DFT results

## H$_2$ adsorbed on Mo(110) with an I precoverage of 6.2 nm⁻², 1.12 nm² cell
rev-vdW-DF2 results
shortest bond from adsorbate H to surface Mo: 1.91 Å
H-H bond length within the adsorbate: 0.86 Å